Calculated properties

Formula  Symmetry  System  Method  Remark  Result  experimental value
BaCuSF  -  (100)-oriented film, ~8 Å thick  r²SCAN  -  IP 3.50 eV  -
tetragonal KCdBi  No. 129  -  PET-OMAD-S (machine-learned potential)  -  volume per atom 32.8 Å³ per atom  -
Al2CO  I-42d  (110) surface, 4.7 Å film  GAM  -  IP 4.80 eV  -
tetragonal Zn2SiGeP4  No. 82  -  PBEsol  -  volume per atom 19.2 Å³ per atom  -
rhombohedral MgPd5  No. 155  Pd-site Ni (next to 2 Mg and 10 Pd), sublattice concentration 1/20  r²SCAN  -  a-axis lattice constant 4.788 Å; unit-cell parameter c 13.62 Å; doped-site bond distance d_avg, averaged over the 12 nearest neighbours 2.741 Å; relative change in volume per atom -0.849 %  -
orthorhombic La5In3O  No. 69  In-site Fe (9-fold site), sublattice concentration 1/12  HSE06  -  energy of substitution 3.95 eV  -
(010) orthorhombic La5CoAu2 surface  No. 55  slab thickness = 12.4 Å  PBEsol  -  electronic DOS in a window of about ±0.2 eV centered on the Fermi energy 0.997 states/eV per atom  -
(100) tetragonal In3PAs2 surface  No. 119  slab thickness = 4.3 Å  PBEsol  -  IP 5.14 eV  -
Ta3Nb2VC6  C2/m  (010) surface, 4.7 Å film  r2SCAN+SOC  -  electronic DOS in a window of about ±0.2 eV centered on the Fermi energy 0.543 states/eV per atom  -
tetragonal Sr2MnS2F2  No. 115  neutral missing Sr atom, relative to the pure elements, supercell of 28 atoms  r²SCAN  doubtful: it includes the strain energy of another functional's geometry  E_f 7.78 eV  -
tetragonal ScTiCu4GaAl  No. 123  Al-site Sn, sublattice concentration 1/4  HSE06  -  electronic DOS in a window of about ±0.4 eV centered on the Fermi energy 0.238 states/eV per atom  -
Cd6S4SeTe  R3  -  r²SCAN  -  a-axis lattice constant 7.389 Å; unit-cell parameter c 20.87 Å  -
monoclinic ScCr2Te4  No. 12  -  r²SCAN  -  enthalpy of formation -0.78 eV atom⁻¹  -
3R-TaSe2  R3m  -  r2SCAN+D3(BJ)  -  a-axis lattice constant 3.448 Å; unit-cell parameter c 19.30 Å  a = 3.428 Å (3R)
SrCa2Ni9  R-3m  -  PBEsol  -  enthalpy of formation -0.10 eV atom⁻¹  -
TiSnSe4  C2/m  sheet, 2 layers  r2SCAN+D3(BJ)  -  E_vac − EF 6.03 eV  -
trigonal Ta2NbB6  No. 162  Ta-site Pb, sublattice concentration 1/6  PBEsol  -  electronic DOS in a window of about ±0.4 eV centered on the Fermi energy 0.333 states/eV per atom  -
Sc5Pd2As  Fmmm  neutral As-on-Pd antisite, 32-atom cell  r²SCAN  -  mean radial displacement of the defect's first coordination shell (positive outward) 0.008 Å; maximum host-atom displacement Δr_max 0.091 Å  -
orthorhombic Sn2Bi10Se9O12  No. 38  middle impurity pair  mBEEF  doubtful: it includes the strain energy of another functional's geometry  E(pair) − E(isolated defects) -0.093 eV  -
(001) monoclinic FeTeO3F surface  No. 14  slab thickness = 12.3 Å  HSE06  not the ground state  conduction band minimum below the vacuum level 4.12 eV  -
tetragonal Cr2Co5Ir  No. 139  -  r²SCAN  doubtful: the cells may be in different spin or electronic states, so their differences needn't come from the stated change  net magnetization 1.49 μB/atom  -
monoclinic PtCuZn3  No. 15  Cu-site Cd, sublattice concentration 1/6  PBEsol  -  electronic DOS in a window of about ±0.4 eV centered on the Fermi energy 0.287 states/eV per atom  -
trigonal CdZn5O6  No. 157  neutral missing O atom (site 3 of 3), calculated in a cell of 36 atoms  HSE06  -  computed largest energy gap near the Fermi level 2.311 eV; computed occupied-unoccupied gap 2.311 eV  -
triclinic KGeCl3  No. 2  neutral missing Cl atom (2-fold site), calculated in a cell of 30 atoms  DD-RSH-CAM  -  computed occupied-unoccupied gap 3.566 eV; total magnetization of the cell 1 Bohr magnetons; largest local spin magnetic moment μ_spin 0.312 Bohr magnetons  -
Sc3AlN4  Pmmn  (010) surface, 11.1 Å film  HSE06  -  IP 4.29 eV  -
(001) orthorhombic CdTe surface  No. 62  slab thickness = 15.3 Å  r²SCAN  -  surface energy 0.16 J/m^2  -
FeSeS  P213  -  PET-OMat-S (machine-learned potential)  -  polycrystalline longitudinal sound velocity 6.611 km s⁻¹; polycrystalline transverse sound velocity 4.067 km s⁻¹; elastic-constant Debye temperature TD 548.2 K  -
monoclinic CuNiV2O7  No. 9  -  HSEsol  -  volume per atom 12.9 Å³ per atom  -
TaSi2  P3212  Mn substituting for Ta, 1 in 9  r²SCAN  -  energy of substitution 1.72 eV  -
(11-20) hexagonal Sc2ZrO surface  No. 194  slab thickness = 7.9 Å  PBEsol  -  electronic DOS in a window of about ±0.2 eV centered on the Fermi energy 0.970 states/eV per atom  -
orthorhombic KB3H8  No. 63  B-site Ga (4-fold site), sublattice concentration 1/12  mTASK  -  computed largest energy gap near the Fermi level 8.607 eV; computed occupied-unoccupied gap 8.607 eV  -
(001) orthorhombic Zr2Zn3 surface  No. 63  slab thickness = 8.4 Å  MACE-MPA-0 (machine-learned potential)  -  surface energy 1.53 J/m^2  -